Computed values

Formula; Symmetry; System; Theory; Remark; Distance from the Sn atom to its nearest neighbour, O (charge -2) [Å]; Displacement of the Sn atom from the lattice site (charge -2) [Å]
ZrSiO4; I41/amd; Sn on Si's site; DFT-r2SCAN; this charge state isn't settled; 2.05; 0.65